Simulation summary

With transition-state theory on r2SCAN+rVV10 (no better than guessing on published processes), we obtain for the initial uptake of bis(ethylcyclopentadienyl)ruthenium after the inhibitor benzotriazole (100 Pa; a full layer wherever it stays) on uncovered Ru(0001) compared with a SiOCH surrogate, methylated amorphous SiO2 carrying 2.8 Si-bound CH3 and 1.4 OH per nm² (partial pressure of the precursor: 10 Pa) (remark: this method missed its lab check on sticking probabilities; first steps on ideal surfaces, not a film's selectivity; one patch of a glass that a learned potential made; the limits are for a further step that takes 1 s or no time; the slab may have a lower form; this approach missed its lab check on selectivity; uptake on Ru(0001) may be too high; uptake on SiOCH may be too high) a lower bound on log10(r_uptake on Ru(0001) / r_uptake on SiOCH) at 150 °C of 18.8 and an upper limit of the common logarithm of the uptake rate on Ru(0001) divided by that on SiOCH, 150 °C of 22.8.